Calculated properties

1. (111) surface of iridium with 25% of its fcc hollows occupied by oxygen in a 2×2 superstructure, surface Ir atom (bonded to H and 9 Ir; 1.2 Å below the adsorbate-free surface's top heavy atom; one of 3 alike) beside intact adsorbed GaEt3, surface coverage 0.98 nm⁻²: r2SCAN ΔSCF on r2SCAN+rVV10 geometries (remark: its lab check passed, but had no case like this; at best metastable, as a reacted form is lower) Ir 4f7/2 binding energy (referenced to the Fermi level, calibrated to one measured line) 60.21 eV, ΔBE(Ir 4f7/2) vs. the substrate peak -0.60 eV, Ir 4f7/2 initial-state shift vs. the substrate line -0.59 eV, ΔBE_final(Ir 4f7/2) vs. substrate peak -0.01 eV